Calculated properties

Calculations on a Zn atom (bonded to 4 O; 2.07 Å from the defect) at an O vacancy (charge +2; the missing O was bonded to 1 In, 1 Ga and 2 Zn; nearest metals Zn at 2.1 Å, Zn at 2.3 Å, In at 2.5 Å, Zn at 3.0 Å and Ga at 3.1 Å) in melt-quenched amorphous InGaZnO4 (quench rate 3 K/ps) with HSE06 on r2SCAN geometries (remark: such values missed their lab check; a learned potential made the glass; includes a lasting rearrangement of the glass) yield a quadrupole coupling C_Q of ⁶⁷Zn of 35.4 MHz. With rev-vdW-DF2, we obtain for the reaction CH2NH* → CHNH* + H* on Mo(111) a C-H distance in the transition state (breaking bond) of 1.64 Å, a magnitude of the transition state's imaginary frequency (rigid slab) of 985 cm-1, a net Bader charge on the adsorbate in the transition state of -0.94 e and a zero-point correction to the forward barrier of -0.15 eV. With r2SCAN+rVV10, we obtain for the reaction Ga* + 3 F* + 2 CH4(g) → Ga vacancy + GaF(CH3)2(g) + 2 HF(g) at a top Ga atom (originally bonded to 5 F) on amorphous GaF3 (1.39 nm² surface cell) (remark: this method missed its lab check on which materials etch; one site of one small amorphous model) an overall reaction energy per atom removed of 4.73 eV. With r2SCAN ΔSCF on r2SCAN+rVV10 geometries, we obtain for an N atom (in C10H24N3W; bonded to 2 C and W) of reacted W(NtBu)2(NMe2)2 (split into C10H24N3W (on Ru) and C2H6N (on Ru)) on bare Ru(0001) (coverage 0.63 per nm²) (remark: its lab check passed, but had no case like this; other products may be lower) a core-level N 1s binding energy (from the Fermi level, calibrated to one measured line) of 398.17 eV. Calculations on a surface Si atom (bonded to 3 O, and to Br of the adsorbate; 1.5 Å below the adsorbate-free surface's top heavy atom) beside reacted HfBr4 (split into Br3Hf (on O and Si) and Br (on Si)) on dried a-SiO2 slab with a free OH coverage of 1.4 nm⁻² and strained Si exposed at the surface (surface concentration Γ = 0.69 nm⁻²) with r2SCAN on r2SCAN+rVV10 geometries (remark: one small patch, and a learned potential made the glass; the surface is metastable, as it has a lower form; other products may be lower) yield a Bader charge of Si (ground state) of 3.13 e and a Bader charge of Si (with the core hole, counting its charge) of 2.96 e. Calculations on C at an interstitial site in monoclinic HfO2 (P2_1/c) (charge +1, spin 1/2, about C1 symmetry, nucleus: Hf with 7 O at 2.04 to 2.32 Å, 3.35 Å from the atom with the most spin) with r2SCAN on HSE06 geometries (remark: the isotropic part lacks core polarization) yield an isotropic ¹⁷⁷Hf hyperfine coupling a of 15.5 MHz and an axial ¹⁷⁷Hf hyperfine coupling b (A∥ = a + 2b) of 1.11 MHz. With rev-vdW-DF2, we obtain for a single Ag-for-Si substitution in the terminating Ni/Si plane of NiSi(111) (unit cell with b < a < c) a height of Ag above the clean surface's top atoms of 0.39 Å, a displacement of Ag from the lattice site of 0.51 Å, a distance from Ag to the nearest Ni of 2.59 Å, a distance from Ag to the nearest Si of 2.80 Å, a Bader charge of Ag of 0.02 e and a largest displacement of a host atom of 0.20 Å. Calculations on the reaction N-H* + HfCp2Me2 → N-Hf(C5H5)Me2* + CpH (HfCp2Me2 = bis(cyclopentadienyl)dimethylhafnium) on non-crystalline Si3N4 with 4.3 surface NH2 and 4.3 surface NH per square nanometer (1.16 nm² supercell) with rev-vdW-DF2//r2SCAN+rVV10 (remark: r2SCAN+rVV10 missed its lab check on barriers; an approximate top, which may be no true saddle; its edge-sharing tetrahedra may be unusually reactive; one patch of a glass that a learned potential made; the slab has a lower form) yield an activation barrier (from the adsorbed state) of 1.99 eV and a transition-state energy (relative to the separated reactants) of 1.26 eV. With transition-state theory on rev-vdW-DF2//r2SCAN+rVV10, we obtain for the reaction SiH4 → SiH3* + H* (opening one of the surface's Si-Si bonds) on Si(110):H with one Si–H bond per top-layer atom (1.25 nm² slab cell, gas phase at 10 Pa) (remark: this method missed its lab check on sticking probabilities; with estimated vibrations) a log10 of the rate constant of the reaction from the adsorbed state in s⁻¹ (250 °C) of -12.1. Calculations on the removal of one chlorine atom from an isolated SOCl molecule to leave SO with CCSD(T)//ωB97X-D3(BJ) (remark: not checked against measurements) yield a bond dissociation energy at 0 K of 2.26 eV.